Compound; Space group; Case; Method; Remark; Result; observed
Ti3SiN2; P63/mmc; -; HSE06; -; density of states within about 0.4 eV of the Fermi level 0.296 states/eV per atom; -
FeIr3; P63/mmc; -; PBEsol; not the ground state; "density of states within about 0.4 eV of the Fermi level 1.173 states/eV per atom; spin polarisation near the Fermi level 32.27 %; highest zone-centre vibration of the computed cell 231.8 cm⁻¹; largest spin moment on one atom 2.349 μB"; -
Ga6N2P3As; P3m1, No. 156; (0001) plane strained biaxially by +3%, remaining dimensions unchanged; r2SCAN+rVV10+SOC; -; "density of states within about 0.4 eV of the Fermi level 0.049 states/eV per atom; energy relative to the unstrained cell 21.95 meV/atom; mean in-plane stress, positive in tension 6.296 GPa"; -
MnFe3Au2C2; Pm, No. 6; -; r2SCAN; -; "density of states within about 0.4 eV of the Fermi level 0.551 states/eV per atom; spin polarisation near the Fermi level -57.84 %; highest zone-centre vibration of the computed cell 649.8 cm⁻¹; largest spin moment on one atom 2.766 μB; energy of mixing from Mn2AuC and Fe2AuC in the R-3m structure 4.907 meV/atom"; -
zinc-blende GaBi; F-43m; -; LDA; -; density of states within about 0.4 eV of the Fermi level 0.103 states/eV per atom; -
ZnTe; P63/mmc, No. 194; -; OFR2; -; density of states within about 0.4 eV of the Fermi level 0.335 states/eV per atom; -
Ni3WB4; Cm; -; HSE06; -; "density of states within about 0.4 eV of the Fermi level 0.277 states/eV per atom; highest zone-centre vibration of the computed cell 788.5 cm⁻¹; energy of mixing from WB and NiB in the Cmcm structure 100.8 meV/atom"; -
FePd3; R-3m; -; optB88-vdW; -; "density of states within about 0.4 eV of the Fermi level 1.090 states/eV per atom; spin polarisation near the Fermi level -54.34 %; largest spin moment on one atom 3.192 μB"; FePd3 (ordered, Pm-3m): ordered moment = 3.1 μB (for Fe)
Pd3PtAg2Ga2; I4mm, No. 107; -; r2SCAN+SOC; -; "density of states within about 0.4 eV of the Fermi level 0.274 states/eV per atom; energy of mixing from Pt2AgGa and Pd2AgGa in the P4/mmm structure -5.255 meV/atom"; -
VTa4TiC6; P-3m1; -; HSE06; -; density of states within about 0.4 eV of the Fermi level 0.289 states/eV per atom; -
Ag3Ga3S3Te2Se; P31m; on the lattice of In3Ga3S3Te2Se; r2SCAN; -; density of states within about 0.4 eV of the Fermi level 0.463 states/eV per atom; -
Ti6CN5; P-3m1, No. 164; -; HSE06; -; density of states within about 0.4 eV of the Fermi level 0.297 states/eV per atom; -
La6Pb3O2; I4/mmm; on the lattice of La6Sn3O2; LDA; -; density of states within about 0.4 eV of the Fermi level 0.590 states/eV per atom; -
In6S2Se2Te5; C2/m, No. 12; at the lattice parameters of Sb6S2Se2Te5; r2SCAN; -; density of states within about 0.4 eV of the Fermi level 0.223 states/eV per atom; -
ZnAu; P-3m1, No. 164; 3/3 superlattice; r2SCAN-L; -; density of states within about 0.4 eV of the Fermi level 0.304 states/eV per atom; -
Hf3MoZr2C2N4; Amm2, No. 38; -; LDA; -; "density of states within about 0.4 eV of the Fermi level 0.383 states/eV per atom; largest spin moment on one atom 0.276 μB"; -